First-principles data

| Compound | Symmetry | Case | Theory | Remark | Result |
|---|---|---|---|---|---|
| NbRu2Al | Fm-3m | +0.5% biaxial strain in the (001) plane | MS0 | - | DOS near EF (about ±0.2 eV) 0.034 states/eV per atom; strain-induced change in total energy 0.992 meV atom⁻¹; mean in-plane stress σ∥ (positive = tensile) 2.459 GPa |
| Co3NCl2I | Pm | - | rVV10 | doubtful: two programs disagree under rVV10 | DOS near EF (about ±0.2 eV) 0.490 states/eV per atom; electron spin polarization in an energy window around EF 6.71 % |
| ordered In0.5GaAl0.5NAs | Pm | - | r²SCAN | - | DOS near EF (about ±0.2 eV) 0.121 states/eV per atom |
| D019 MoIr3 | - | +2.4% biaxial strain in the (11-20) plane | LDA | - | DOS near EF (about ±0.2 eV) 0.648 states/eV per atom |
| SrCu4P2 | R-3m | - | HSE | - | DOS near EF (about ±0.2 eV) 0.096 states/eV per atom |
| LaCuSb | P-6m2 | on the lattice of LaPtSb | rev-vdW-DF2 | - | DOS near EF (about ±0.2 eV) 0.869 states/eV per atom; Fermi velocity averaged over the Fermi surface 2.996 10⁵ m/s |
| LaCoNiP2 | I-4m2 | +1% biaxial strain in the (001) plane | GGA-PBEsol | - | DOS near EF (about ±0.2 eV) 0.919 states/eV per atom; electron spin polarization in an energy window around EF -28.56 %; largest on-site spin moment 0.617 μ_B; strain-induced change in total energy 0.959 meV atom⁻¹; mean in-plane stress σ∥ (positive = tensile) 0.818 GPa |
| TiMo2SiC4 | P3m1 | - | r²SCAN+SOC | - | DOS near EF (about ±0.2 eV) 0.225 states/eV per atom |
| BaSrLi | I4mm | - | r²SCAN | - | DOS near EF (about ±0.2 eV) 1.291 states/eV per atom; Drude plasma energy ħω_p averaged over directions 3.027 eV; basal-plane Drude plasma energy ħω_p 2.977 eV; bare c-axis plasma frequency ωp,c 3.125 eV; product of resistivity and electron mean free path, averaged over directions 21.67 10⁻¹⁶ Ω m²; ρλ perpendicular to the c-axis 22.10 10⁻¹⁶ Ω m² |
| MnCo2Pb | Fm-3m | - | GGA-PBEsol | - | DOS near EF (about ±0.2 eV) 0.377 states/eV per atom; Fermi velocity averaged over the Fermi surface 5.160 10⁵ m/s; electron spin polarization in an energy window around EF 61.32 %; arithmetic mean of the Voigt and Reuss shear moduli 67.75 GPa; E_VRH 179.8 GPa; c11 229.1 GPa |
| Hf3ZrCN3 | Pm-3m | +1.6% biaxial strain in the (110) plane, other dimensions held | vdW-DF-cx | - | DOS near EF (about ±0.2 eV) 0.290 states/eV per atom |
| Ca2CuSi | Fm-3m | on the lattice of Ca2AgSi | HSE | - | DOS near EF (about ±0.2 eV) 0.363 states/eV per atom; Fermi velocity averaged over the Fermi surface 6.048 10⁵ m/s |
| Mg2Co3In | Cmmm | on the lattice of Mg2Rh3In | BEEF-vdW | - | DOS near EF (about ±0.2 eV) 1.772 states/eV per atom; electron spin polarization in an energy window around EF -68.49 %; largest on-site spin moment 1.128 μ_B |
| MgAu2Al | P4/mmm | - | r²SCAN+SOC | - | DOS near EF (about ±0.2 eV) 0.239 states/eV per atom; Fermi velocity averaged over the Fermi surface 11.48 10⁵ m/s |
| NaCu2 | Fd-3m | - | optB88-vdW | - | DOS near EF (about ±0.2 eV) 0.285 states/eV per atom |
| Ag2Zn | I4/mmm | +2.4% biaxial strain in the (100) plane, other dimensions held | M11-L | - | DOS near EF (about ±0.2 eV) 0.300 states/eV per atom; Fermi velocity averaged over the Fermi surface 11.14 10⁵ m/s |
| Li2MgGa | Fm-3m | - | GGA-PBEsol | - | DOS near EF (about ±0.2 eV) 0.302 states/eV per atom; Fermi velocity averaged over the Fermi surface 9.518 10⁵ m/s; arithmetic mean of the Voigt and Reuss shear moduli 23.40 GPa; E_VRH 57.28 GPa; c11 45.20 GPa; c12 29.31 GPa |
| HfTaB4 | P6/mmm | - | TM | - | DOS near EF (about ±0.2 eV) 0.212 states/eV per atom |
| NbAu4 | I4/m | - | LDA | - | DOS near EF (about ±0.2 eV) 0.916 states/eV per atom |
| silver indium telluride | R3m | - | HSE | - | DOS near EF (about ±0.2 eV) 0.060 states/eV per atom |
| Sc2GaP | Cmcm | +0.5% biaxial strain in the (001) plane | HSE | - | DOS near EF (about ±0.2 eV) 0.371 states/eV per atom; strain-induced change in total energy 0.541 meV atom⁻¹; mean in-plane stress σ∥ (positive = tensile) 0.860 GPa |
| LaScGe2 | Amm2 | - | HSE | - | DOS near EF (about ±0.2 eV) 0.569 states/eV per atom; Fermi velocity averaged over the Fermi surface 3.705 10⁵ m/s |
| Nb2MoRh | Fm-3m | - | r²SCAN | - | DOS near EF (about ±0.2 eV) 1.023 states/eV per atom; Fermi velocity averaged over the Fermi surface 3.615 10⁵ m/s; Drude plasma energy ħω_p averaged over directions 5.428 eV; product of resistivity and electron mean free path, averaged over directions 7.675 10⁻¹⁶ Ω m² |
| iron thiogallate | P-42m | on the lattice of FeGa2Se4 | optB88-vdW | - | DOS near EF (about ±0.2 eV) 0.317 states/eV per atom; electron spin polarization in an energy window around EF -100 %; largest on-site spin moment 3.294 μ_B |
| Cd6PtAg | Amm2 | - | r²SCAN+D3(BJ) | - | DOS near EF (about ±0.2 eV) 0.295 states/eV per atom |
| LaNi3Si | P4mm | - | LDA | - | DOS near EF (about ±0.2 eV) 0.789 states/eV per atom |
| ordered Ba0.5Sr0.5NbO3 | Fm-3m | - | r²SCAN+rVV10 | - | DOS near EF (about ±0.2 eV) 0.242 states/eV per atom |
| CrMn2Ni | P4/mmm | +0.75% uniaxial strain along [100] | LAK | - | DOS near EF (about ±0.2 eV) 1.134 states/eV per atom; Fermi velocity averaged over the Fermi surface 2.043 10⁵ m/s; electron spin polarization in an energy window around EF 5.63 %; largest on-site spin moment 3.611 μ_B |
| Y2Ni2Sn | Immm | - | SOGGA | - | DOS near EF (about ±0.2 eV) 0.746 states/eV per atom; Drude plasma energy ħω_p averaged over directions 3.625 eV; product of resistivity and electron mean free path, averaged over directions 15.15 10⁻¹⁶ Ω m² |
| Hf2W3Mn | R-3m | - | AM05 | - | DOS near EF (about ±0.2 eV) 0.568 states/eV per atom |
| TiTaGe2 | Pmmm | - | LDA | - | DOS near EF (about ±0.2 eV) 0.683 states/eV per atom; Fermi velocity averaged over the Fermi surface 4.030 10⁵ m/s |
| V2ZnCu | P4mm | - | rev-vdW-DF2 | - | DOS near EF (about ±0.2 eV) 0.991 states/eV per atom; Fermi velocity averaged over the Fermi surface 3.245 10⁵ m/s |